crystal; space group; method; remark; alloy formation enthalpy from the I4/mmm parent compounds TiCu8 and TiAg8 [meV/atom]
Ti-Cu-Ag compound TiCu5Ag3; Imm2; r2SCAN; doubtful: the cell and its end members may not have kept one structure; 91.56